Computed values

When the calcium iron nickel carbide Ca<sub>4</sub>FeNi<sub>2</sub>C<sub>5</sub> in C2/m is calculated with r²SCAN, the net magnetization is 0.00 μ_B/atom.

When the potassium vanadium molybdenum fluoride KVMoF<sub>6</sub> in P312 is calculated with r2SCAN+U, the net magnetization is 0.00 μ_B/atom.

We ran r²SCAN on the rubidium barium rhodium oxide Rb<sub>3</sub>Ba<sub>2</sub>RhO<sub>6</sub> in C2/m and found that its net magnetization is 0.17 μ_B/atom.

When the sodium strontium chromium hydride NaSrCrH<sub>6</sub> in F-43m is calculated with r²SCAN, the net magnetization is 0.00 μ_B/atom.

We ran r²SCAN on the lithium bismuth ruthenium oxide LiBi<sub>2</sub>RuO<sub>6</sub> in P2<sub>1</sub>/c and found that its net magnetization is 0.00 μ_B/atom.

When Gd<sub>3</sub>UO<sub>4</sub>Cl<sub>4</sub> in Pmm2 is calculated with r2SCAN+U, the net magnetization is 0.00 μ_B/atom.

When La<sub>6</sub>Ga<sub>2</sub>Sn intermetallic in Immm is calculated with r²SCAN, the net magnetization is 0.07 μ_B/atom.

When Tl4PuO5 in I4/m is calculated with r2SCAN+U, the net magnetization is 0.00 μ_B/atom.

We ran r²SCAN on Nb<sub>3</sub>Mo<sub>2</sub>Fe intermetallic in Cmmm and found that its net magnetization is 0.22 μ_B/atom.

We ran r²SCAN on the niobium nickel sulfide Nb<sub>2</sub>NiS<sub>4</sub> in C2/m and found that its net magnetization is 0.00 μ_B/atom.

When SrCo2N2 in Ibam is calculated with r²SCAN, the net magnetization is 0.00 μ_B/atom.

We ran r2SCAN+U on MnCrTi(PO4)3 in R3c and found that its net magnetization is 0.11 μ_B/atom.

When Fe<sub>4</sub>Pd<sub>3</sub>Pt intermetallic in Pmma is calculated with r²SCAN, the net magnetization is 1.75 μ_B/atom.

When Sc8Cu2Al in C2/m is calculated with r²SCAN, the net magnetization is 0.00 μ_B/atom.

When Sr2MnHfO6 in P4/mmm is calculated with r2SCAN+U, the net magnetization is 0.00 μ_B/atom.

When the zirconium iron boride ZrFe<sub>5</sub>B<sub>2</sub> in Immm is calculated with r²SCAN, the net magnetization is 1.36 μ_B/atom.